First-principles data

At the ωB97M-V//ωB97X-D3(BJ) level, the gas-phase fragmentation [VO(NH2)3]⁺ → [VO(NH2)2]⁺ + NH2 (remark: not checked against measurements) shows a ΔE_diss(0 K) of 2.42 eV.
At the ωB97M-V//ωB97X-D3(BJ) level, the gas-phase dissociation B(CH2SiMe3)Cl2⁻ → BCl2 + CH2SiMe3⁻ (remark: not checked against measurements; the ion is at best metastable) shows a ΔE_diss(0 K) of 3.79 eV.